When Al$_{2}$LaGe$_{2}$ [No. 164] is calculated with r2SCAN, the interband contribution to ε$_{2}$ at 0.5 eV is 7.2, the interband contribution to ε$_{2}$ at 0.75 eV is 20, the interband contribution to ε$_{2}$ at 1 eV is 15, the interband contribution to ε$_{2}$ at 1.25 eV is 11, the interband contribution to ε$_{2}$ at 1.5 eV is 7.7 and the interband contribution to ε$_{2}$ at 2 eV is 14. When PdPtTe4 [P2/m] is calculated with r²SCAN+rVV10, the interband contribution to ε$_{2}$ at 3 eV is 8.1 and the interband contribution to ε$_{2}$ at 5 eV is 4.8. When Zn$_{13}$Mo [No. 12] is calculated with r2SCAN, the interband contribution to ε$_{2}$ at 3 eV is 28 and the interband contribution to ε$_{2}$ at 5 eV is 5.8. When IrRu$_{2}$HfB [No. 123] is calculated with r2SCAN, the interband contribution to ε$_{2}$ at 0.5 eV is 19, the interband contribution to ε$_{2}$ at 0.75 eV is 18, the interband contribution to ε$_{2}$ at 1 eV is 20, the interband contribution to ε$_{2}$ at 1.25 eV is 13, the interband contribution to ε$_{2}$ at 1.5 eV is 10 and the interband contribution to ε$_{2}$ at 2 eV is 14.